GaAgZnCa (space group F-43m) by DFT-r2SCAN → formation energy from the elements -0.2 eV/atom